Task: estimate the PBEsol result for BiCdSr₂Sb [Cmc2₁].
Answer: formation energy -0.80 eV atom⁻¹

Task: estimate the PET-MAD-S 1.6 (machine-learned potential) result for Nb₂LuLaO₈ [Cm] ((001) biaxial strain, ε_∥ = +2%, ε_⊥ = 0).
Answer: strain energy 9.787 meV atom⁻¹ and mean in-plane stress σ_∥ (positive = tensile) 5.522 GPa

Task: estimate the HSE06 result for ScNbO4 [Cmc21] (+2.4% biaxial strain in the (001) plane) (remark: doubtful: two programs disagree under PBEsol).
Answer: smallest first-neighbour distance of oxygen 1.779 Å

Task: estimate the HSE06 result for Pt₅LaP [P4/mmm].
Answer: formation energy -0.81 eV atom⁻¹

Q: What does HISS give for CrHfSi₂C₄ [P3m1]?
A: The total magnetic moment per atom is 0.25 μB per atom.

Q: What does TASK give for Ga₂NP [R3m]?
A: The computed bandgap energy is 0.00 eV.

Task: estimate the vdW-DF3-opt2 result for WTiTa [Imma] (constrained to the ZrTiW lattice).
Answer: electronic density of states near the Fermi level (within about 0.2 eV) 0.996 states/eV per atom

Q: What does LDA give for Tl₂Rb₃KI₆ [C2] (remark: doubtful)?
A: The electron band mass is 0.37 m0.